First-principles data

When the reaction Si-Si + HBr → Si-Br + H-Si of one molecule with one Si-Si bond in hydrogenated amorphous silicon carbide (a-SiC:H, 42 at.% H, Si40C44H60 cell) (at one 2.31 Å bond picked as typical, with the attacked Si bonded to 1 H, 2 C and 1 Si, and the leaving Si to 2 C and 2 Si at angles of 103°, 113° and 114° to the bond, at the transition state) is calculated with r2SCAN+rVV10 (remark: the glass is a bond-switching model; other bonds change too; the highest of 2 saddles), the net charge on the attacked Si by Bader partitioning is 2.45 e, the net atomic charge of the leaving Si from Bader analysis is 1.59 e, the QTAIM charge of the molecule's Br atom is -0.47 e and the AIM charge on the hydrogen atom being transferred is -0.40 e.
We ran LAK on r2SCAN geometries on an O atom (bonded to 2 In and 1 Ga; 3.48 Å from the defect) at interstitial H (charge +1; as a hydroxyl; nearest metals Zn at 2.3 Å, Zn at 2.5 Å, Zn at 2.8 Å, Ga at 3.1 Å and Zn at 3.1 Å) in amorphous In-Ga-Zn oxide (In:Ga:Zn = 3:1:2) (remark: such values missed their lab check; a learned potential made the glass) and found that its C_Q (e²qQ/h) of ¹⁷O is 3.08 MHz.
We ran r²SCAN on Hf on Al's site next to Y on Al's site in α-Al2O3 (space group R-3c) (charge +1) and found that its O Bader charge averaged over 3 atoms located 1.6 Å from the center of the defect is -1.53 e, its O Bader charge averaged over 3 atoms located 2.8 Å from the center of the defect is -1.59 e, its O Bader charge averaged over 3 atoms located 3.0 Å from the center of the defect is -1.55 e, its Al Bader charge averaged over 3 atoms located 3.0 Å from the center of the defect is 2.51 e and its O Bader charge averaged over 3 atoms located 4.4 Å from the center of the defect is -1.67 e.
We ran r2SCAN+rVV10 on a Hf atom (bonded to 4 I, and to O of the surface) of intact adsorbed HfI4 on a-Si2N2O with 1.7 NH2/nm², 3.4 OH/nm² and 3.4 NH/nm² (adsorption density 0.85 nm⁻²) (remark: one small patch, and a learned potential made the glass; the surface is metastable, as it has a lower form; a bond of the surface opens) and found that its minimum Hf–I bond length is 2.74 Å, its maximum Hf–I bond length is 2.81 Å, its d(Hf–O_surf) is 2.03 Å and its height above the topmost non-hydrogen atom of the adsorbate-free surface is 1.7 Å.
We ran r2SCAN molecular dynamics on the O knock-on in indium gallium zinc oxide (layered, Ga/Zn ordering, b < a < c, PKA with 2 Ga and 2 Zn nearest neighbours, 182 atoms at 0 K, fired in the [1 -0.3 -0.75] direction, 42° from the closest bond, track passing 0.3 Å from the O atom 2.6 Å ahead) (remark: this method missed its lab check in oxides; may be off, as a trajectory didn't conserve energy well; may depend on the k-points and the cell's size; from the kinematics of one head-on collision with a free atom) and found that its E_min of Xe ions to transfer E_d (any surviving defect) is 61.2 eV and its E_min of electrons to transfer E_d (any surviving defect) is 151 keV.
When solid Cd(C17H29)2 (C17H29 has SMILES CC(C)(C)c1cc(C(C)(C)C)[c-](C(C)(C)C)c1) (molecular crystal, space group P21/c, 2 formula units per primitive cell) is calculated with PBE0-D4//rev-vdW-DF2 (remark: the same calculation in rev-vdW-DF2 missed its lab check on differences between like compounds), the magnitude of the static lattice energy (vibrations neglected) is 129.6 kJ/mol, the sublimation enthalpy at 298 K from the static energy with a −2RT correction is 124.7 kJ/mol and the D4 term of the sublimation energy excluding zero-point and thermal effects is 159.4 kJ/mol.
When a tantalum–yttrium defect pair (Ta_Hf–Y_Hf) in monoclinic hafnium dioxide (charge -1, spin 1/2, about C1 symmetry, nucleus: Ta with 7 O at 2.00 to 2.24 Å, part of the defect and with the most spin) is calculated with r2SCAN on HSE06 geometries (remark: transition-metal guests' couplings missed their lab check; the orbital term is left out, and may be large; the isotropic part lacks core polarization; in a test radical the isotropic part was over 25% off the all-electron value), the ¹⁸¹Ta anisotropic hyperfine parameter b (A∥ = a + 2b) is -58.7 MHz.
We ran RPBE on rescaled r2SCAN geometries on the Mo_Ru-H_i pair in ruthenium metal (space group P6_3/mmc, #194) (96-site cell, d_pair = 1.99 Å, 4 host neighbors in common, CN(H–Ru) = 5) (remark: not checked against measurements) and found that its E_bind (> 0 attractive, < 0 repulsive) is 0.041 eV.
We ran r²SCAN on a Ga atom (bonded to 5 O; to 4 O without the defect; 2.49 Å from the defect) at interstitial H (charge -1; as a hydroxyl; nearest metals In at 2.3 Å, Ga at 2.5 Å, Ga at 2.6 Å, Ga at 2.7 Å and Zn at 3.0 Å) in amorphous In-Ga-Zn oxide (In:Ga:Zn = 2:3:1) (remark: not checked against measurements; a learned potential made the glass; metals trap two of the electrons, and in HSE06 such forms are almost never as stable as charge +1; includes a lasting rearrangement of the glass; without the cell's charged background, about 0.2 eV higher per unit of positive charge; with the core hole its sign may differ) and found that its initial-state chemical shift of the Ga 1s binding energy from its mean in the defect-free film is -0.07 eV and its change in the atom's initial-state Ga 1s binding energy on introducing the defect is 0.00 eV.
We ran r2SCAN+rVV10 on the reaction Si-H* + Sb(OEt)3 → Si-Sb(OEt)2* + EtOH (ligand exchange on a hydrogen-ended surface) on dimerized Si(100)-(2×1), θ(H) = 1 ML, one H on every dimer atom (surface supercell of 1.18 nm²) and found that its zero-point vibrational contribution to the activation energy out of the adsorbed precursor state is -0.03 eV, its ΔZPE of the transition state relative to the separated reactants is -0.03 eV, its ΔE_ZPE of adsorption, prior to reaction is 0.00 eV and its ZPE correction to the reaction energy, separated reactants → separated products is 0.09 eV.
When the decomposition of surface-bound SiF4 to surface-bound SiF3 and fluorine adatom on Pt(111) is calculated with optB88-vdW//rev-vdW-DF2 (remark: not checked against measurements), the reaction energy relative to isolated adsorbed species, without coadsorbate interactions is 1.03 eV.
We ran PBEsol + Landauer transport on the B-decorated Σ19 (331)[1-10] symmetric tilt GB in face-centred cubic Cu (interstitial site, solute coverage 0.9 atoms/nm²) (remark: the same calculation in r2SCAN missed its lab check on pure metals' clean boundaries; may not be converged) and found that its excess specific resistance relative to the clean boundary is 0 fΩ m², its AR is 0.251 fΩ m², its average reflection probability R is 22.5 % and its G/A (Landauer) is 0.8965 ×10¹⁵ S/m².
When the aqueous conversion of [Au(SO4)(OH)(H2O)2] (square planar, singlet, ligand bound by 1 sulfuryl O) to [Au(HSO4)(OH)2(H2O)] (square planar, singlet, ligand bound by 1 sulfuryl O, protonated at sulfuryl O) (balanced by liquid water; ligand, in any protonation state: sulfate) is calculated with PBE0-D3(BJ)/SMD//B3LYP-D4 with no outer waters (remark: not checked against measurements), the ΔG° at 25 °C is -2.7 kJ/mol.
When the gas-phase protolysis Sn(CH3)Cl3 + HCl → SnCl4 + CH4 is calculated with ωB97X-D3(BJ), the molar activation entropy from infinitely separated reactants along the singlet reaction path at 1 bar and 298 K is -149.4 J/(mol K) and the ΔE_ZPE (singlet TS minus separated reactants) is -1.1 kJ/mol.
When a titanium–vacancy defect pair (Ti_Ga–V_O) in β-gallia (Ga site with 6 O neighbours at a mean 2.00 Å and O site with 3 Ga neighbours at a mean 1.87 Å, magnetic moment 0 μ_B at q = +1 and 1 μ_B at q = 0) is calculated with HISS (remark: the pair isn't bound at some charges; the host also self-traps holes; such values missed their lab check), the vertical emission energy for radiative hole capture at charge state 0 is 2.37 eV and the vertical optical transition energy for hole ionization at q = +1 is 4.84 eV.
When a Ga atom (bonded to 4 O at 1.82 to 1.89 Å) in amorphous In-Ga oxide (In:Ga = 1:5) (defect-free, quenched sample 5) is calculated with LAK on r2SCAN geometries (remark: such values missed their lab check; a learned potential made the glass), the ⁷¹Ga quadrupole coupling C_Q (eQV_zz/h) is -18.0 MHz.
We ran r2SCAN on HSE06 geometries on a boron–silicon defect pair (B_C–Si_C) in 4H-carborundum (4H polytype, charge 0, spin 1/2, on the quasi-cubic site of C and the quasi-cubic site of C, about C1 symmetry, nucleus: Si with 4 C at 1.88 to 1.89 Å, 4.78 Å from the atom with the most spin) and found that its N↑ − N↓ in the atom's Voronoi cell is 0.011 electrons.
We ran rev-vdW-DF2 on r2SCAN+rVV10 geometries on one triplet O2 molecule in amorphous CaMgSi2O6 (at one cell's bottleneck, in a ring of 1 Ca, 5 Si and 6 O atoms, centred 1.24 Å from the nearest atom of the undisturbed glass, closest contact O to Ca 2.34 Å) (remark: not checked against measurements; a learned potential made the glass; bonds of the glass change; the search can miss sites where the gas takes an electron or reacts; a lower path may be missing) and found that its permeation barrier (highest point on the lowest-barrier path through the glass, relative to the free gas) is 2.40 eV and its activation energy for diffusion, from the most stable site to the top of the easiest path through the glass is 1.83 eV.
We ran r²SCAN on cleavage on the (10-10) plane of BeO (space group P63mc) (wurtzite structure, cut between atomic planes 1.56 Å apart, with Be and O outermost on both sides) and found that its decohesion stress at 1.05 Å opening without atomic relaxation is 22.6 GPa, its decohesion stress at 1.4 Å opening without atomic relaxation is 13.5 GPa, its decohesion stress at 1.9 Å opening without atomic relaxation is 6.54 GPa, its decohesion stress at 2.6 Å opening without atomic relaxation is 2.32 GPa and its decohesion stress at 3.6 Å opening without atomic relaxation is 0.54 GPa.
When an oxygen–zinc defect pair (O_P–Zn_Ga) in zinc-blende gallium(III) phosphide (charge 0, atom: O with 3 Ga at 2.01 Å, part of the defect) is calculated with HSE06 ΔSCF on r2SCAN geometries (remark: such values missed their lab check; one k-point can split like atoms by about 0.3 eV), the O 1s XPS chemical shift vs. O on the P site (q = +1) is -0.26 eV.
We ran HISS on a dangling bond of Ge3≡Ge• type near the Ge(001)/Al2O3 interface (0.7 Å into the Ge from interface 1, the upper (001) face of Ge against Al2O3, total charge 0, reaction: Ge-H → H in one of that atom's back bonds) (remark: one path at one site in one model; not checked against measurements) and found that its ΔE = E_final − E_initial is 0.72 eV.
We ran HSE on a gold interstitial (Au_i) in bixbyite scandium(III) oxide (each chemical potential set to the energy per atom of the pure element) (remark: a lower state may be missing; not checked against measurements) and found that its charge-state -1 formation energy (E_F at the VB maximum) is 10.75 eV.
When Rh migration by the vacancy mechanism in Ru2Al3 (space group I4/mmm) (on Ru's site, paired with a vacancy of Ru) is calculated with r²SCAN (remark: this method missed its lab check; an upper bound), the Q at fixed vacancy concentration is 3.17 eV.
When a Si atom (bonded to 3 O at 1.61 to 1.65 Å and 1 Si at 2.41 Å; 1.3 Å from the defect's centre; 3.6 Å into the amorphous SiO2 from the interface at the Si face (0001) of 4H-SiC) at an O vacancy (charge 0; 2.7 Å into the amorphous SiO2 from the interface at the Si face (0001) of 4H-SiC) in a stack of SiO2/4H-SiC structure with polar interfaces is calculated with HSE06 ΔSCF (remark: atoms' shifts narrowly missed their lab check; one small model of the interface; the frozen core made Si's shifts 12% too large in test molecules), the Si 2p core-level shift (CLS) referenced to the same atom in the defect-free cell is -0.61 eV.